We ran r2SCAN, harmonic on B2 RuAl in Pm-3m (element: Ru) and found that its square root of the one-axis MSD of ruthenium atoms at 298 K calculated with the r²SCAN functional is 0.059 angstrom.